{"compound": "Ni2PtGe", "space_group": "P4/mmm", "method": "DFT-r2SCAN", "resistivity times mean free path along worst axis [×10⁻¹⁶ Ω m²]": 23.8}
{"compound": "Ta4AlC2", "space_group": "Cmcm", "method": "DFT-r2SCAN", "resistivity times mean free path along worst axis [×10⁻¹⁶ Ω m²]": 35.5}
{"compound": "LaScCu2As4", "space_group": "P4mm", "method": "DFT-r2SCAN", "resistivity times mean free path along worst axis [×10⁻¹⁶ Ω m²]": 294}
{"compound": "Y5Si3H", "space_group": "P6_3/mcm", "method": "DFT-r2SCAN", "resistivity times mean free path along worst axis [×10⁻¹⁶ Ω m²]": 43.4}
{"compound": "Cu3Au4Ga", "space_group": "Cmmm", "method": "DFT-r2SCAN", "resistivity times mean free path along worst axis [×10⁻¹⁶ Ω m²]": 16.5}
{"compound": "CaMg2Ru", "space_group": "Cmcm", "method": "DFT-r2SCAN", "resistivity times mean free path along worst axis [×10⁻¹⁶ Ω m²]": 24.3}
{"compound": "IrCu3Zn4", "space_group": "Pmma", "method": "DFT-r2SCAN", "resistivity times mean free path along worst axis [×10⁻¹⁶ Ω m²]": 16.4}
{"compound": "Ni9Pt2Cu", "space_group": "P4/mmm", "method": "DFT-r2SCAN", "resistivity times mean free path along worst axis [×10⁻¹⁶ Ω m²]": 8.01, "spin polarisation of current [%]": 46}
{"compound": "ZnGa11", "space_group": "P6/mmm", "method": "DFT-r2SCAN", "resistivity times mean free path along worst axis [×10⁻¹⁶ Ω m²]": 7.50}
{"compound": "Mg2Ag3Sn", "space_group": "P2/m", "method": "DFT-r2SCAN", "resistivity times mean free path along worst axis [×10⁻¹⁶ Ω m²]": 22.7}
{"compound": "CoAl6", "space_group": "Cmcm", "method": "DFT-r2SCAN", "resistivity times mean free path along worst axis [×10⁻¹⁶ Ω m²]": 14.4}
{"compound": "YZr3Al8", "space_group": "P3m1", "method": "DFT-r2SCAN", "resistivity times mean free path along worst axis [×10⁻¹⁶ Ω m²]": 31.2}
{"compound": "Ta2FeB2", "space_group": "Immm", "method": "DFT-r2SCAN", "resistivity times mean free path along worst axis [×10⁻¹⁶ Ω m²]": 14.3, "spin polarisation of current [%]": 19}
{"compound": "Sc3VRu4", "space_group": "P4/mmm", "method": "DFT-r2SCAN", "resistivity times mean free path along worst axis [×10⁻¹⁶ Ω m²]": 22.3}
{"compound": "V2CS", "space_group": "R-3m", "method": "DFT-r2SCAN", "resistivity times mean free path along worst axis [×10⁻¹⁶ Ω m²]": 61.8}
{"compound": "ScHfFeCo", "space_group": "P4mm", "method": "DFT-r2SCAN", "resistivity times mean free path along worst axis [×10⁻¹⁶ Ω m²]": 25.4, "spin polarisation of current [%]": 25}